First-principles data

C on N's site with added H near the interface of pseudomorphic Al0.25Ga0.75N on GaN(0001) (3.6 Å into the Al0.25Ga0.75N from interface 1, the Ga face, (0001), of GaN against Al0.25Ga0.75N) was studied in r2SCAN meta-GGA (remark: one site in one model; shallow levels aren't counted), where its stable charge from the valence band maximum to the conduction band minimum of GaN equals 0.00 e.